Within TPSS, Cu5RuWNb (Pmm2) (remark: doubtful: it includes the strain energy of another functional's geometry) is found to have an energy of formation of 0.3 eV/atom.

Within optB86b-vdW, C2H6N10S2 (P-1) is found to have a hole mass (harmonic mean over directions) of 1.584 m_e.

Within BEEF-vdW, SnInPd4Mn2 (R-3m) (magnetic moments reversed on every other (0001) plane) is found to have a volume of 17 Å³/atom.

Within HSE06+D3, ScSiS3 (R-3) (keeping the ScSiSe3 lattice) is found to have a computed smallest direct gap of 2.288 eV.